[DFT-PBE] SrCd2As2 [P-3m1, no. 164] (remark: doubtful: the gap is so narrow that the bands may be crossed or inverted): calculated Eg = 0.11 eV